r²SCAN predicts that monoclinic CoNaGeO4 (P2/m, #10) has a theoretical density of 4.72 g/cc, a decomposition energy ΔEd (compound minus competing phases) of 32 meV atom⁻¹ and a cohesive energy per atom of 4.72 eV/atom.